| Compound | System | Method | Remark | CBM depth below vacuum [eV] |
|---|---|---|---|---|
| InGaSSe | free-standing 2D crystal | GGA-PBEsol | doubtful | 4.0 |
| Bi2SeTe2 | sheet | r²SCAN | doubtful | 4.7 |